Calculated properties

Formula & Symmetry & System & Theory & Remark & Result \\
\hline
polar orthorhombic (Pca21) HfO2 with In on 3.12% of the cation sites and Nb on 3.12% of the cation sites & - & stress-free, one quasi-random Hf30InNbO64 cell & LDA & not checked against measurements & lattice constant a 5.183 Å; lattice constant b 4.976 Å; lattice constant c 4.999 Å \\
Sr-substituted polar orthorhombic ZrO$_{2}$ with Sr on 3.12% of cation sites and 1.56% of the O sites vacant to compensate it & - & (111) layer biaxially strained by +1%, one Zr$_{31}$SrO$_{63}$ quasirandom cell, no configurational averaging & LDA & not checked against measurements & lattice constant a 5.243 Å; lattice constant b 5.042 Å; lattice constant c 5.069 Å \\
Li$_{2}$CuAs & P6$_{3}$/mmc, hexagonal & - & r2SCAN & - & lattice constant a 4.154 Å; lattice constant c 7.924 Å \\
Zn-substituted polar orthorhombic Hf$_{0.5}$Zr$_{0.5}$O$_{2}$ with Zn on 9.38% of cation sites and 4.69% of the O sites vacant to compensate it & - & cell and ions relaxed to zero stress, single Zr$_{15}$Hf$_{14}$Zn$_{3}$O$_{61}$ SQS cell & r2SCAN & not checked against measurements & lattice constant a 5.223 Å; lattice constant b 5.053 Å; lattice constant c 5.088 Å \\
Nb5B6 & Cmmm & axes a < c < b & r2SCAN & - & lattice constant a 3.154 Å; lattice constant b 22.802 Å; lattice constant c 3.305 Å \\
Rh$_{3}$InPbS$_{2}$ & R-3m, rhombohedral & - & r2SCAN & - & lattice constant a (hexagonal axes) 5.683 Å; lattice constant c (hexagonal axes) 13.809 Å \\
wurtzite Al$_{0.75}$Sc$_{0.25}$N co-doped with Be on 8.33% of cation sites and O on 8.33% of anion sites & - & cell and ions relaxed to zero stress, single Al$_{32}$Sc$_{12}$Be$_{4}$N$_{44}$O$_{4}$ SQS cell & PBEsol & not checked against measurements & lattice constant a 3.223 Å; lattice constant c 4.940 Å \\
wurtzite GaN doped with 16.7% Sc on the cation sites & - & (0001) layer biaxially strained by -1%, one Ga$_{40}$Sc$_{8}$N$_{48}$ quasirandom cell, no configurational averaging & LDA & not checked against measurements & lattice constant a 3.176 Å; lattice constant c 5.195 Å \\
GaN (wurtzite), Zr content 6.25% of cation sites, compensating cation vacancies 2.08% of cation sites & - & cell and ions relaxed to zero stress, single Ga$_{44}$Zr$_{3}$N$_{48}$ SQS cell & r2SCAN+rVV10 & not checked against measurements & lattice constant a 3.207 Å; lattice constant c 5.192 Å \\
Ba-substituted polar orthorhombic HfO$_{2}$ with Ba on 3.12% of cation sites and 1.56% of the O sites vacant to compensate it & - & (111) layer biaxially strained by -1%, one Hf$_{31}$BaO$_{63}$ quasirandom cell, no configurational averaging & PBEsol & not checked against measurements & lattice constant a 5.226 Å; lattice constant b 5.002 Å; lattice constant c 5.048 Å \\
layered hexagonal (held flat) AlN with Mg on 8.33% of the cation sites and Ti on 8.33% of the cation sites & - & clamped to the wurtzite phase's (0001) plane at -3% biaxial strain, one quasi-random Al40Mg4Ti4N48 cell & PBEsol & not checked against measurements & lattice constant a 3.061 Å; lattice constant c 4.572 Å \\
rutile TiO2 with 1 Al for Ti and 1 F for O in 8 formula units & - & lowest arrangement found, (001) film at -2% biaxial strain, space group Cm, the ideal rutile cell's axes a ≤ b & PBEsol & not checked against measurements & lattice constant a 4.491 Å; lattice constant b 4.491 Å; lattice constant c 2.976 Å; volume per formula unit 30.01 Å³; largest deviation of a cell angle from 90° 1.0 degrees \\
Y-substituted polar orthorhombic Hf$_{0.5}$Zr$_{0.5}$O$_{2}$ with Y on 6.25% of cation sites and 1.56% of the O sites vacant to compensate it & - & (111) layer biaxially strained by +2%, one Hf$_{15}$Zr$_{15}$Y$_{2}$O$_{63}$ quasirandom cell, no configurational averaging & PBEsol & not checked against measurements & lattice constant a 5.292 Å; lattice constant b 5.093 Å; lattice constant c 5.118 Å \\
perovskite SrTiO$_{3}$:Ca (1 Ca_Sr per 8 f.u.) & - & P-4m2 phase, no external stress, a ≤ b ≤ c in pseudocubic notation & LDA & not checked against measurements & lattice constant a 3.833 Å; lattice constant b 3.833 Å; lattice constant c 3.865 Å; volume per formula unit 56.80 Å³; mean bond angle at the anions that join octahedra 167.4 degrees \\
polar orthorhombic (Pca21) HfO2 with Gd on 12.5% of the cation sites and compensating vacancies on 3.12% of the O sites & - & (001) film at 0% biaxial strain, one quasi-random Hf28Gd4O62 cell & LDA & not checked against measurements & lattice constant a 5.198 Å; lattice constant b 5.024 Å; lattice constant c 5.071 Å \\
wurtzite AlN co-doped with Mg (6.25% of cation sites) and Mo (2.08% of cation sites) & - & cell and ions relaxed to zero stress, single Al$_{44}$Mg$_{3}$MoN$_{48}$ SQS cell & LDA & not checked against measurements & lattice constant a 3.114 Å; lattice constant c 4.953 Å \\